Task: estimate the r2SCAN result for ScSn2 (I41/amd).
Answer: volumetric mass density 6.64 g/cm³, decomposition energy (negative if stable) -10 meV atom⁻¹, cohesive energy 3.99 eV per atom and D(E$_{F}$) 0.47 per eV per atom

Q: What does r2SCAN give for the Ga-Sn-Bi compound GaSnBi (I4mm, tetragonal)?
A: The volumetric mass density is 8.16 g/cm³, the decomposition energy (negative if stable) is 234 meV atom⁻¹, the cohesive energy is 2.58 eV per atom and the D(E$_{F}$) is 0.46 per eV per atom.